DFT results

WMoRuCo5 (space group C2, no. 5)
functional: HSE06
remark: doubtful: it includes the strain energy of another functional's geometry
formation enthalpy: 0.48 eV atom⁻¹

LaPdAl (space group Pnma, no. 62)
functional: PBEsol
formation enthalpy: -0.80 eV atom⁻¹